DFT results

Q: What does HSE06 give for a Cu2SnS3(010) slab (Imm2) (5.7 Å film)?
A: The electron affinity is 4.39 eV.

Task: estimate the N12 result for Ca4S3 (R-3m) (remark: doubtful: it includes the strain energy of another functional's geometry).
Answer: formation energy -1.66 eV/atom

Task: estimate the PBEsol result for a Rh4Ni3Ge(100) slab (I4/mmm) (7.6 Å film).
Answer: surface energy 2.31 J/m2

Task: estimate the PBEsol result for ZrMnZnCu3 (R3m).
Answer: energy of mixing from ZrMnZn4 and ZrMnCu4 in the F-43m structure -19.77 meV/atom